First-principles data

MVS predicts that the (11-20) surface of Pb3Sn2Se5 [R-3m] (8.5 Å film) has a valence band maximum below the vacuum level of 4.71 eV.
HSE06+D3 predicts that an atomically thin sheet of As2O3 [C2] (4 layers) has a valence band maximum below the vacuum level of 6.58 eV.